Calculated properties

* gas-phase ligand exchange between HfF<sub>4</sub> and Ga(CH<sub>3</sub>)<sub>3</sub> to form Hf(CH<sub>3</sub>)F<sub>3</sub> and Ga(CH<sub>3</sub>)<sub>2</sub>F: collision-limit rate theory on PBE0-D3(BJ)//ωB97X-D3(BJ) (remark: not checked against measurements; no saddle was found, and the real rate may be far lower) log10 k<sub>∞</sub> at 100 °C (upper limit, k<sub>∞</sub> in cm³ molecule⁻¹ s⁻¹) -19.7, log10 k<sub>∞</sub> at 200 °C (upper limit, k<sub>∞</sub> in cm³ molecule⁻¹ s⁻¹) -17.2, log10 k<sub>∞</sub> at 300 °C (upper limit, k<sub>∞</sub> in cm³ molecule⁻¹ s⁻¹) -15.6, log10 k<sub>∞</sub> at 400 °C (upper limit, k<sub>∞</sub> in cm³ molecule⁻¹ s⁻¹) -14.5
* gas-phase ligand exchange between TaH<sub>3</sub>Br<sub>2</sub> and AlH<sub>3</sub> to form TaH<sub>4</sub>Br and AlH<sub>2</sub>Br: collision-limit rate theory on PBE0-D3(BJ)//ωB97X-D3(BJ) (remark: not checked against measurements; no saddle was found, and the real rate may be far lower; the pair may be trapped as a complex) log10 k<sub>∞</sub> at 100 °C (upper limit, k<sub>∞</sub> in cm³ molecule⁻¹ s⁻¹) -15.0, log10 k<sub>∞</sub> at 200 °C (upper limit, k<sub>∞</sub> in cm³ molecule⁻¹ s⁻¹) -13.5, log10 k<sub>∞</sub> at 300 °C (upper limit, k<sub>∞</sub> in cm³ molecule⁻¹ s⁻¹) -12.6, log10 k<sub>∞</sub> at 400 °C (upper limit, k<sub>∞</sub> in cm³ molecule⁻¹ s⁻¹) -11.9
* gas-phase ligand exchange between ZrH<sub>2</sub>Cl<sub>2</sub> and BH<sub>3</sub> to form ZrH<sub>3</sub>Cl and BH<sub>2</sub>Cl: collision-limit rate theory on ωB97M-V//ωB97X-D3(BJ) (remark: not checked against measurements; no saddle was found, and the real rate may be far lower; the pair may be trapped as a complex) log10 k<sub>∞</sub> at 100 °C (upper limit, k<sub>∞</sub> in cm³ molecule⁻¹ s⁻¹) -25.4, log10 k<sub>∞</sub> at 200 °C (upper limit, k<sub>∞</sub> in cm³ molecule⁻¹ s⁻¹) -21.8, log10 k<sub>∞</sub> at 300 °C (upper limit, k<sub>∞</sub> in cm³ molecule⁻¹ s⁻¹) -19.5, log10 k<sub>∞</sub> at 400 °C (upper limit, k<sub>∞</sub> in cm³ molecule⁻¹ s⁻¹) -17.9
* gas-phase protolysis Ni(tmeda)Cl2 + HN(CH3)2 → Ni(N(CH3)2)(tmeda)Cl + HCl, tmeda: tetramethylethylenediamine: collision-limit rate theory on r2SCAN-D4//ωB97X-D3(BJ) (remark: the same calculation in ωB97M-V missed its lab check on rates; no saddle was found, and the real rate may be far lower) log10 k<sub>∞</sub> at 100 °C (upper limit, k<sub>∞</sub> in cm³ molecule⁻¹ s⁻¹) -30.0, log10 k<sub>∞</sub> at 200 °C (upper limit, k<sub>∞</sub> in cm³ molecule⁻¹ s⁻¹) -25.9, log10 k<sub>∞</sub> at 300 °C (upper limit, k<sub>∞</sub> in cm³ molecule⁻¹ s⁻¹) -23.2, log10 k<sub>∞</sub> at 400 °C (upper limit, k<sub>∞</sub> in cm³ molecule⁻¹ s⁻¹) -21.3
* gas-phase formation of ScF<sub>3</sub> and HBr from ScBrF<sub>2</sub> and HF by protonolysis: collision-limit rate theory on CCSD(T)//ωB97X-D3(BJ) (remark: the same calculation in ωB97M-V missed its lab check on rates; no saddle was found, and the real rate may be far lower) log10 k<sub>∞</sub> at 100 °C (upper limit, k<sub>∞</sub> in cm³ molecule⁻¹ s⁻¹) -9.4, log10 k<sub>∞</sub> at 200 °C (upper limit, k<sub>∞</sub> in cm³ molecule⁻¹ s⁻¹) -9.4, log10 k<sub>∞</sub> at 300 °C (upper limit, k<sub>∞</sub> in cm³ molecule⁻¹ s⁻¹) -9.4, log10 k<sub>∞</sub> at 400 °C (upper limit, k<sub>∞</sub> in cm³ molecule⁻¹ s⁻¹) -9.4
* abstraction reaction Al(CH<sub>3</sub>)<sub>2</sub>Cl + GeH<sub>3</sub> → Al(CH<sub>3</sub>)<sub>2</sub> + GeH<sub>3</sub>Cl in the gas phase: collision-limit rate theory on CCSD(T)//ωB97X-D3(BJ) (remark: this method's rates of abstraction were about tenfold off measurements; no saddle was found, and the real rate may be far lower) log10 k<sub>∞</sub> at 100 °C (upper limit, k<sub>∞</sub> in cm³ molecule⁻¹ s⁻¹) -24.7, log10 k<sub>∞</sub> at 200 °C (upper limit, k<sub>∞</sub> in cm³ molecule⁻¹ s⁻¹) -21.4, log10 k<sub>∞</sub> at 300 °C (upper limit, k<sub>∞</sub> in cm³ molecule⁻¹ s⁻¹) -19.3, log10 k<sub>∞</sub> at 400 °C (upper limit, k<sub>∞</sub> in cm³ molecule⁻¹ s⁻¹) -17.8
* oxidative addition reaction Rh(acac)(g) + HBr(g) → RhH(acac)Br(g), acac: acetylacetonate: collision theory for hard spheres 5 Å across (remark: not checked against measurements; no saddle was found, and the real rate may be far lower; needs a change of spin, so may be far slower; may be far slower at low pressure) singlet-channel upper bound on log₁₀[k<sub>∞</sub>(100 °C)/(cm³ molecule⁻¹ s⁻¹)] -9.5, singlet-channel upper bound on log₁₀[k<sub>∞</sub>(200 °C)/(cm³ molecule⁻¹ s⁻¹)] -9.5, singlet-channel upper bound on log₁₀[k<sub>∞</sub>(300 °C)/(cm³ molecule⁻¹ s⁻¹)] -9.4, singlet-channel upper bound on log₁₀[k<sub>∞</sub>(400 °C)/(cm³ molecule⁻¹ s⁻¹)] -9.4
* abstraction reaction WOCl<sub>4</sub> + GeH<sub>3</sub> → WOCl<sub>3</sub> + GeH<sub>3</sub>Cl in the gas phase: collision theory for hard spheres 5 Å across (remark: not checked against measurements; no saddle was found, and the real rate may be far lower) log10 k<sub>∞</sub> at 100 °C (upper limit, k<sub>∞</sub> in cm³ molecule⁻¹ s⁻¹) -9.6, log10 k<sub>∞</sub> at 200 °C (upper limit, k<sub>∞</sub> in cm³ molecule⁻¹ s⁻¹) -9.5, log10 k<sub>∞</sub> at 300 °C (upper limit, k<sub>∞</sub> in cm³ molecule⁻¹ s⁻¹) -9.5, log10 k<sub>∞</sub> at 400 °C (upper limit, k<sub>∞</sub> in cm³ molecule⁻¹ s⁻¹) -9.4